Calculated properties

LDA gives AlZnAu4Zr2 [P-3m1] a DOS within ~0.2 eV of E_F of 0.490 states/eV per atom.
r²SCAN predicts that IrCs2ClBr5 [I4mm] has a DOS within ~0.2 eV of E_F of 0.673 states/eV per atom, a spin polarization near E_F of -92.24 % and a largest atomic spin magnetic moment of 0.565 μB.